When K2Co(SeO4)2·2H2O (space group P-1) is calculated with r2SCAN+U and HSE06, the ε∞ is 2.52, the ionic permittivity is 3.42, the index of refraction is 1.59, the linear birefringence is 0.095, the normal-incidence reflectance below the band gap is 0.051 and the electronic contribution to the polarizability is 19.1 Å³ per formula unit.